DFT-LDA run on La,H-codoped t-Hf₀.₅Zr₀.₅O₂ (P42/nmc) with 3.12% La on the cation sublattice and 1.56% H on the anion sublattice, cell and ions relaxed to zero stress, single Zr₁₆Hf₁₅LaO₆₃H SQS cell (remark: the same calculation in r2SCAN+rVV10 missed its lab check) finished: mean static k value at fixed strain = 54.5, lowest principal low-frequency permittivity at constant strain, electronic plus ionic = 20.5, intermediate principal static dielectric constant at constant strain = 57.9, highest principal static relative permittivity at constant strain = 85.1